Calculated properties

With PBEsol ΔSCF on r²SCAN+rVV10 geometries, we obtain for a C atom (bonded to 2 H and 2 C; C-C 1.51 to 1.53 Å) of intact adsorbed BuOH on dried amorphous SiO2, with strained, exposed Si and 1.4 free OH per nm² (coverage 0.69 per nm²) (remark: its lab check passed, but had no case like this; one small patch, and a learned potential made the glass; the surface is metastable, as it has a lower form) a core-level C 1s binding energy (from the vacuum level of the adsorbate-free surface, calibrated to one measured line) of 291.47 eV.